Simulation summary

compound & space group & case & theory & result \\
\hline
MoB & I41/amd & -0.8% biaxial strain in the (100) plane & MACE-MPA-0 (machine-learned potential) & strain energy E$_s$ 2.738 meV per atom; average of the two in-plane principal stresses (tension taken as positive) -5.307 GPa \\
Sn2Be2SSe3 & P3m1 & - & HSE06 & calculated band-gap energy 0.43 eV \\